Task: estimate the PBE0 result for mullite-type Fe4Bi2O9.
Answer: calculated minimum direct band gap 4.36 eV
As measured, Fe4Bi2O9 (Pbam) has a smallest direct gap of 2.8 eV (film, optical).

Task: estimate the PBE0 result for cubic magnesium sulphide [F-43m, No. 216] (structure from r2SCAN relaxation).
Answer: calculated minimum direct band gap 5.21 eV

Q: What does optB86b-vdW give for chalcopyrite LiInTe2 [I-42d]?
A: The calculated minimum direct band gap is 1.38 eV.
Measurements on it find a band gap of 1.46 eV (chalcopyrite).

Task: estimate the PBE+D3 result for monoclinic tin hexaselenohypodiphosphate [P2_1/c, No. 14].
Answer: calculated minimum direct band gap 1.25 eV
In the lab, Sn2P2Se6 (P21/c) shows a band gap of 1.73 eV (single crystal).